[r2SCAN] K3Sm2HoO6 (space group C2/m): average volume per atom = 16.6 A^3/atom